Compound	System	Functional	Remark	Result
clean W(110)	MoCl5 adsorbed on a full inhibitor layer of 1,2,4-triazole (bound by triazole → C2H3N3*; 2.7 per nm²), surface cell area 1.48 nm², p = 10 Pa	transition-state theory on rev-vdW-DF2//r²SCAN+rVV10	not checked against measurements; the inhibitors move aside, over an unknown barrier; with estimated vibrations	log10(equilibrium coverage) of the molecularly adsorbed species at 400 °C, as a fraction of sites and with reactions neglected 0.0
decomposition of chemisorbed or physisorbed SiH2F2 to surface-bound SiHF2 and H on Co/Si-terminated CoSi(100)	-	r²SCAN+rVV10//rev-vdW-DF2	the same calculation in rev-vdW-DF2 missed its lab check; it probably has a faster way to split; the slab's lower magnetic state isn't used	E_a from the adsorbed reactant 0.25 eV; transition-state level on the energy profile, with the gas-phase reactant as zero -1.20 eV
the first intermediate in the aqueous cleavage of the Ge-Ge bond of GeH2(GeH3)-GeH3 (a cluster model of germanium) by NH3	3 further explicit waters, etchant at 1 mol/L, direct path with no adduct; at this point: with the bond broken and a new group on the center	B3LYP-D4/C-PCM	-	Ge–Ge(leaving group) distance 4.395 Å; Ge-N bond length (entering group) 1.969 Å; angle θ between the newly formed bond and the bond to the leaving group (LG) 92 deg
K–Rb pair (neutral atoms, isolated)	energetically most favorable electronic state identified	scalar-relativistic r²SCAN	-	highest occupied one-electron energy level at an internuclear separation of 0.25 Å -3.95 eV; highest occupied one-electron energy level at an internuclear separation of 0.3 Å -3.69 eV; highest occupied one-electron energy level at an internuclear separation of 0.35 Å -3.45 eV; highest occupied one-electron energy level at an internuclear separation of 0.4 Å -2.95 eV; highest occupied one-electron energy level at an internuclear separation of 0.45 Å -5.48 eV; highest occupied one-electron energy level at an internuclear separation of 0.5 Å -5.19 eV
a-InGaZnO4	O atom (bonded to 2 Ga and 1 Zn; 3.26 Å from the defect) at interstitial H (charge +1; as a hydroxyl; nearest metals In at 2.6 Å, In at 2.6 Å, In at 2.8 Å, Ga at 3.3 Å and In at 3.3 Å)	r²SCAN	such values missed their lab check; a learned potential made the glass	nuclear quadrupole coupling constant C_Q of ¹⁷O 5.99 MHz; EFG asymmetry parameter η 0.08
low-k organosilicate glass (SiCOH) with a 1:1 CH3:Si ratio (Si22C22O33H66 supercell)	reaction Si-O + NH3 → Si-NH2 + H-O of one molecule with one Si-O bond, single typical site: bond length 1.62 Å, Si under attack with 3 O and 1 C neighbors, departing O with 2 Si neighbors and a bond angle of 150°	r²SCAN on r²SCAN+rVV10 geometries	the same calculation in r2SCAN+rVV10 missed its lab check on reaction energies; the glass is a bond-switching model	ΔE_r with respect to the isolated gas molecule and the empty glass host (exothermic if < 0) 0.51 eV
zinc blende SiGe	copper-on-silicon substitution, an ordered alloy, charge 0, spin 1/2, about Cs symmetry, nucleus: Ge with 1 Cu at 2.33 Å and 3 Si at 2.38 to 2.41 Å, 3.85 Å from the atom with the most spin	r²SCAN on HSE06 geometries	not the lowest state that a search found; not HSE06's ground state; probably depends on the cell's size; a mean over unlike nuclei or directions; sensitive to the k-mesh	spin density integrated over the atom's Voronoi cell 0.070 electrons
initially bare bixbyite Y2O3(111) surface at an adsorbed HCl coverage of 3.1 nm⁻²	removal of one surface atom as H2O(g), in-plane supercell area: 1.94 nm2	rev-vdW-DF2//r²SCAN+rVV10	not checked against measurements; a rebuilt layer, which a real surface needn't reach; an upper bound	energy cost of removal at the easiest site found, with any ligands abstracted from the surface 1.77 eV